Computed values

r2SCAN+rVV10 gives L12 NbRh3(111) deposited on rhombohedral Al2O3(0001) a shortest distance across the interface of 2.39 Å and an interface dipole (ID) of 1.56 eV. r2SCAN+rVV10 gives hexagonal WN(10-10) deposited on 4H SiC(10-10) a shortest distance across the interface of 1.77 Å and an interface dipole (ID) of 0.11 eV. r2SCAN+rVV10 gives P6/mmm HfB2(10-11) on R-3c ZnCO3(10-14) a shortest distance across the interface of 1.53 Å and an interface dipole (ID) of -0.30 eV. r2SCAN+rVV10 predicts that Fm-3m NbN(100) on R-3m Ba3As2O8(01-12) has a shortest distance across the interface of 2.24 Å and an interface dipole (ID) of 1.38 eV. r2SCAN+rVV10 gives β-Ta2N(10-10) deposited on rhombohedral Ga7Te10(01-12) a shortest distance across the interface of 2.16 Å and an interface dipole (ID) of -0.72 eV. r2SCAN+rVV10 gives L12 ScRh3(110) deposited on β-Mg2Si(111) a shortest distance across the interface of 2.31 Å and an interface dipole (ID) of 1.33 eV. r2SCAN+rVV10 gives hexagonal TaSi2(0001) deposited on orthorhombic Ag5SbS4(110) a shortest distance across the interface of 2.28 Å and an interface dipole (ID) of -0.67 eV. r2SCAN+rVV10 gives β-MoTe2(001) deposited on orthorhombic KO(111) a shortest distance across the interface of 3.39 Å and an interface dipole (ID) of 2.63 eV. r2SCAN+rVV10 predicts that Im-3m K(110) on P3221 SiO2(10-10) has a shortest distance across the interface of 2.51 Å. r2SCAN+rVV10 gives D88 Ti5Si3(10-10) deposited on SnSe(100) [Pnma] a shortest distance across the interface of 2.50 Å and an interface dipole (ID) of 0.08 eV. r2SCAN+rVV10 predicts that P6/mmm YSi2(10-10) on Fm-3m NiO(100) has a shortest distance across the interface of 1.84 Å and an interface dipole (ID) of 1.39 eV. r2SCAN+rVV10 gives hexagonal C(0001) deposited on cubic NbRuSb(110) a shortest distance across the interface of 3.36 Å and an interface dipole (ID) of 0.13 eV. r2SCAN+rVV10 gives cubic GaN(110) deposited on orthorhombic SrSi6N8(110) a shortest distance across the interface of 1.70 Å. r2SCAN+rVV10 gives hexagonal BaAg5(0001) deposited on rhombohedral SmSI(0001) a shortest distance across the interface of 3.25 Å and an interface dipole (ID) of -0.71 eV. r2SCAN+rVV10 predicts that tetragonal CoPt(001) deposited on orthorhombic Bi2TeO5(100) has a shortest distance across the interface of 1.96 Å and an interface dipole (ID) of 0.66 eV. r2SCAN+rVV10 predicts that trigonal La2O3(0001) deposited on cubic SiC2N4(100) has a shortest distance across the interface of 1.61 Å and an interface dipole (ID) of -1.84 eV.